{"formula": "V_Ga in the near-interface region of an amorphous Al2O3/amorphous InGaZnO4 heterostructure", "case": "depth in a-InGaZnO4 = 2.2 Å, relative to interface 1", "xc": "r2SCAN meta-GGA", "remark": "one site in one model; the glass itself may hold the carrier; an unsure charge correction; the same calculation in HSE06 missed its lab check", "thermodynamic charge-state transition energy (-1/-3) measured from the valence band top of amorphous InGaZnO4 [eV]": 0.98}
{"formula": "V_O + 2 N (replacing 2 O beside the vacancy) near the a-InGaZnO4/a-SiO2 interface (model no. 2)", "case": "depth in a-InGaZnO4 = 1.3 Å, relative to interface 2", "xc": "r2SCAN meta-GGA", "remark": "one site in one model; a metastable level in HSE06; the glass itself may hold the carrier; a nearby site is lower; a lower state of another sort isn't counted; the defect moves or rebonds away from this site; includes a wider rearrangement of the stack; an unsure charge correction; a broken-symmetry spin state; the same calculation in HSE06 missed its lab check", "thermodynamic charge-state transition energy (+5/+4) measured from the valence band top of amorphous InGaZnO4 [eV]": 1.17, "thermodynamic charge-state transition energy (+4/+3) measured from the valence band top of amorphous InGaZnO4 [eV]": 1.08}